DFT results

orthorhombic SnIr₂O₇ (C222₁, No. 20) | r2SCAN+rVV10 | theoretical density: 9.34 g/cm3 | formation energy with respect to competing phases: 81 meV/atom | crystal binding energy relative to isolated atoms: 4.96 eV per atom | density of states at the Fermi level: 0.24 per eV per atom